Computed values

| Compound | Symmetry | Case | Method | Calculated smallest valence-to-conduction band gap at the same k-point [eV] |
|---|---|---|---|---|
| ordered Hf0.8Zr0.2S2 | C2/m, #12 | +4.5% shear strain between [010] and [001] | rev-vdW-DF2 | 0.885 |